Simulation summary

Crystal & Symmetry & Method & Result \\
\hline
ZrNI & P42/nmc & r2SCAN+rVV10 & volume 24 Å³/atom \\
Nb2HTe4 & R3m & DFT-r2SCAN & net magnetic moment 0.1 μB/atom \\
ReAlSi & I4mm & DFT-r2SCAN & net magnetic moment 0.0 μB/atom \\
Ba5TlGe2 & I4/mcm & DFT-r2SCAN & spin polarisation of the current, negative for the minority spin -9 %; lowest plasma frequency of any direction 0.95 eV; highest plasma frequency of any direction 1.35 eV; resistivity times mean free path 91.3 10⁻¹⁶ Ω m²; resistivity times mean free path, along the best axis 80.0 10⁻¹⁶ Ω m²; resistivity times mean free path, along the worst axis 126.9 10⁻¹⁶ Ω m² \\